DFT results

Compound  Space group  Functional  Highest polar longitudinal optical phonon frequency [cm-1]
orthorhombic Na2MgCl4  Pbam, orthorhombic  DFT (r2SCAN)  358
monoclinic Ba5SnTe6  C2/m, monoclinic  r2SCAN and r2SCAN+rVV10  143
monoclinic protactinium pentachloride  C2/c, monoclinic  r2SCAN and r2SCAN+rVV10  383
orthorhombic nickel chromite  Ima2, orthorhombic  r2SCAN+U and HSE06  722